compound; system; functional; remark; result
Rh adatom on O-precovered Rh(111) (11.9 O/nm²); 1.01 nm² cell; r²SCAN+rVV10//rev-vdW-DF2; "the same calculation in rev-vdW-DF2 missed its lab check on clean surfaces; the slab's lower magnetic state isn't used"; "formation energy (against Rh(s)) 1.39 eV; change in adsorption energy from the clean surface (positive if weaker) -0.23 eV"
V_Ga close to the coherent Al0.5Ga0.5N/GaN(0001) heterointerface, Al0.5Ga0.5N strained to GaN; 6.0 Å into the Al0.5Ga0.5N from interface 2, the N face, (000-1), of GaN against Al0.5Ga0.5N, at a site bonded to 4 N, Fermi level at the VBM of GaN, against α-Ga; HSE06; "one site in one model; a nearby site is lower; a lower state of another sort isn't counted; a hybrid's energy for a metal is a doubtful reference; not checked against measurements"; formation energy (charge -3) 12.53 eV
V_O filled by two H in low-density amorphous InGaZnO4 (mass density 5.53 g/cm³); mean over sites, Fermi level at the conduction band minimum, against ½O2 and ½H2; r2SCAN; "a learned potential made the glass; not checked against measurements"; "formation energy (charge +2) 2.45 eV; formation energy (charge 0) 3.50 eV"
CH3O/Mo(110); -; RPBE//rev-vdW-DF2; the same calculation in rev-vdW-DF2 missed its lab check; formation energy (against CH4(g), H2O(g) and H2(g)) 0.31 eV
Mo((CH3)3CN)2(N(CH3)2)2(NH) adsorbed on Mo/N-terminated β-Mo2N(001); -; RPBE//rev-vdW-DF2; the same calculation in rev-vdW-DF2 missed its lab check; formation energy (against Mo(s), CH4(g), NH3(g) and H2(g)) 12.57 eV
CH3N(CH3)CH2CHN(CH3)CH3/Co(0001); -; RPBE//rev-vdW-DF2; the same calculation in rev-vdW-DF2 missed its lab check; formation energy (against CH4(g), NH3(g) and H2(g)) 8.13 eV
atomic O adsorbed on Al-terminated RuAl(100) precovered with 14.0 O per nm²; 1.07 nm² cell; RPBE//rev-vdW-DF2; "the same calculation in rev-vdW-DF2 missed its lab check on clean surfaces; the surface itself rearranges; the layer rearranges into a lower form than its reference; may include a further rebuilding of the surface"; "formation energy (against H2O(g) and H2(g)) -1.03 eV; change in adsorption energy from the clean surface (positive if weaker) -0.20 eV"
acac adsorbed on Co/Si-terminated CoSi(100) precovered with 15.4 Si per nm²; 1.56 nm² cell, acac: acetylacetonate; rev-vdW-DF2; "this method missed its lab check on clean surfaces; the surface itself rearranges; an adsorbed state may be short-lived; the layer is metastable"; formation energy (against CH4(g), H2O(g) and H2(g)) 3.84 eV